Computed values

DFT-PBEsol gives the In$_4$NP$_3$ (11-20) surface in #156 (d$_{slab}$ = 8.0 Å) an E$_{surf}$ of 0.47 J/m^2. DFT-PBEsol gives Vac$_\text{Ca}$[0] (9-fold site) in Mn$_2$Cu$_2$Ca$_3$Sb$_4$ in #164 (33-atom supercell, referenced to the pure elements) a formation energy E$_f$ of 3.04 eV. DFT-PBEsol gives Ge$_\text{Al}$ (next to 6 Al, 4 Co, 3 Ir and 1 Ni) in Al$_4$NiCo$_2$Ir in #166 (1-in-16 replacement) a lattice parameter a of 4.087 Å, a c lattice constant of 20.02 Å, a mean dopant-site bond length (CN = 14) of 2.683 Å and a volume change per atom of 0.187 %. DFT-HSE06 gives the Zn$_2$LaBaSi$_2$ (11-20) surface in #164 (d$_{slab}$ = 6.4 Å) a calculated bandgap energy of 0.00 eV. DFT (LDA) gives Pb$_\text{Sn}$ in SnHgLi$_2$Te$_4$ in #121 (1-in-4 replacement) (remark: doubtful: it includes the strain energy of another functional's geometry) a ΔE$_{sub}$ of 0.59 eV. PET-MAD-S 1.6 (machine-learned potential) predicts that the CaBaGe (100) surface in #62 (d$_{slab}$ = 17.0 Å) has an E$_{surf}$ of 0.86 J/m^2. DFT-r2SCAN predicts that the Cd$_3$S$_2$Te (11-20) surface in #156 (d$_{slab}$ = 10.7 Å) has an ionization potential of 5.67 eV. DFT-r2SCAN gives Fe$_\text{Co}$ (site 2 of 4) in Co$_8$W$_2$NbTa in #156 (1-in-24 replacement) a density of states N(E) averaged over approximately E$_F$ ± 0.4 eV of 1.046 states/eV per atom, an electron spin polarization in an energy window around E$_F$ of -33.16 %, a total magnetization of the cell of 43.87 μ_B and a maximum spin magnetic moment on a single atom of 2.721 μ_B. DFT-PBEsol gives the (001) surface of CaNiGa4 in Pmma (20.5 Å film) an E$_{surf}$ of 0.76 J/m^2. DFT-r2SCAN predicts that Vac$_\text{Ga}$[0] (site 2 of 5) in Ga$_5$InN$_5$Sb in #156 (36-atom supercell, referenced to the pure elements) has a formation energy E$_f$ of 1.15 eV. PBEsol+DMFT predicts that CuCo$_3$ in #166 has a highest long-lived on-site d-electron moment in the paramagnetic (PM) phase of 0.833 μ_B, a largest equal-time local magnetic moment of any d shell of 1.628 μ_B and a quasiparticle mass renormalisation of 2.302. DFT-r2SCAN gives a neutral N interstitial in MgAg6Al in P-6m2 (24-atom cell, from the pure elements) a formation energy E$_f$ of 1.04 eV. DFT-r2SCAN predicts that Sn$_4$Cu$_3$CaO$_{12}$ in #204 has a lattice parameter a of 7.664 Å. DFT-PBEsol predicts that Pd$_\text{i}$[0] in Bi$_2$Pd$_2$Sr in #2 (30-atom supercell, referenced to the pure elements) has a formation energy E$_f$ of 0.02 eV. r2SCAN+D3(BJ)-ATM predicts that Vac$_\text{Zn}$[0] (site 1 of 2) in Zn$_2$CdS$_3$ in #160 (24-atom supercell, referenced to the pure elements) has a formation energy E$_f$ of 4.54 eV. HISS predicts that Pb$_\text{Na}$ (site 1 of 2) in TlLiNa$_2$Cl$_6$ in #146 (1-in-6 replacement) has a calculated widest band gap in the vicinity of the Fermi level of 1.927 eV, a calculated electronic gap between occupied and empty levels of 1.294 eV, a total magnetization of the cell of 1 μ_B and a maximum spin magnetic moment on a single atom of 0.357 μ_B. rVV10 gives a neutral Zr vacancy in Zr2TiS6 in P-3m1 (36-atom cell) (remark: doubtful: the moment doesn't fit the electron count, so bands are partly filled on this k-mesh) a calculated electronic gap between occupied and empty levels of 0.000 eV. r2SCAN-L gives Pd7Au in Fm-3m a density of states N(E) averaged over approximately E$_F$ ± 0.4 eV of 1.611 states/eV per atom. DFT-r2SCAN gives Mg$_\text{Co}$ in Heusler Co$_2$FeGe (1-in-16 replacement) a lattice parameter a of 5.742 Å, a mean dopant-site bond length (CN = 8) of 2.564 Å and a volume change per atom of 2.016 %. DFT-PBEsol predicts that the CrErO$_4$ (001) surface in #88 (d$_{slab}$ = 5.6 Å) has an E$_{surf}$ of 0.59 J/m^2. EAM (force field) gives the (001) surface of ZrPtPd2 in Cmcm (6.9 Å film) an E$_{surf}$ of 1.68 J/m^2. DFT-HSE06 gives Al$_\text{Ti}$ in NiAs-type TiSe (1-in-18 replacement) (remark: doubtful: the cells may differ in a second way, such as a distortion that only some of them made, so their differences needn't come from the stated change) a ΔE$_{sub}$ of 2.64 eV. DFT-PBEsol gives a neutral In vacancy (next to 2 As and 2 P) in In5Ga3P3As5 in Pmm2 (32-atom cell) a calculated electronic gap between occupied and empty levels of 0.000 eV. DFT-PBEsol gives Zn$_2$GeTe$_4$ in #121 an average electron effective mass of 0.40 m0. DFT-r2SCAN predicts that Zr6AlGa2N3 in C2/m has a bulk modulus K of 149 GPa. DFT-PBEsol predicts that the RuMnNbTi (110) surface in #99 (d$_{slab}$ = 6.4 Å) has a work function of 4.62 eV. r2SCAN+rVV10 predicts that B$_\text{C}$ (next to 3 Si and 1 Ta) in Ti$_2$TaSiC$_4$ in #156 (1-in-16 replacement) has a density of states N(E) averaged over approximately E$_F$ ± 0.4 eV of 0.227 states/eV per atom. r2SCAN+SOC predicts that Zn substituting for Ga in Zr2GaSb3 in P-4m2 (1 in 4) has a ΔE$_{sub}$ of 0.36 eV. DFT-PBEsol gives Cu$_\text{Si}$ in Ni$_6$SiSb in #123 (1-in-4 replacement) a density of states N(E) averaged over approximately E$_F$ ± 0.4 eV of 0.772 states/eV per atom. DFT-HSE06 gives the Sn$_3$Ag$_8$ (100) surface in #12 (d$_{slab}$ = 9.1 Å) a calculated bandgap energy of 0.00 eV. DFT-PBEsol predicts that Ba$_3$AsPO$_2$Se$_6$ in #156 has an enthalpy of formation of -1.40 eV/atom. DFT-HSE06 gives As$_\text{Si}$ (8-fold site) in Nb$_5$Si$_4$ in #193 (1-in-16 replacement) a density of states N(E) averaged over approximately E$_F$ ± 0.4 eV of 0.435 states/eV per atom.